Simulation summary

Calculations on an O atom (bonded to 2 In and 2 Zn; to 1 In and 2 Zn without the defect; 2.72 Å from the defect) at interstitial H (charge -1; as a hydroxyl; nearest metals Zn at 2.1 Å, Ga at 2.4 Å, In at 2.5 Å, Zn at 2.6 Å and Zn at 2.7 Å) in amorphous InGaZnO4 with DFT-r2SCAN (remark: not checked against measurements; a learned potential made the glass; metals trap two of the electrons, and in HSE06 such forms are almost never as stable as charge +1; includes a lasting rearrangement of the glass; without the cell's charged background, about 0.2 eV higher per unit of positive charge; with the core hole its sign may differ) yield an initial-state chemical shift of the O 1s binding energy from its mean in the defect-free film of 0.26 eV and an initial-state oxygen 1s core-electron binding energy minus that of the same atom without the defect of 1.02 eV.
Calculations on an O atom (of a hydroxyl; neighbours Ga at 1.93 Å (which has 5 O), Zn at 2.12 Å (5 O), In at 2.27 Å (5 O); H at 1.017 Å; 1.02 Å from the defect) at an O vacancy holding two H (charge +2; as one H on metal and a hydroxyl; the missing O was bonded to 2 In, 1 Ga and 1 Zn; nearest metals Zn at 1.9 Å, In at 2.2 Å, Ga at 2.4 Å, In at 2.6 Å and Zn at 3.2 Å) in amorphous phase of In-Ga-Zn-O with 2:1:2 cation stoichiometry with DFT-r2SCAN (remark: not checked against measurements; a learned potential made the glass; without the cell's charged background, about 0.2 eV higher per unit of positive charge; with the core hole its sign may differ) yield an initial-state chemical shift of the O 1s binding energy from its mean in the defect-free film of 1.22 eV and an initial-state oxygen 1s core-electron binding energy minus that of the same atom without the defect of 1.55 eV.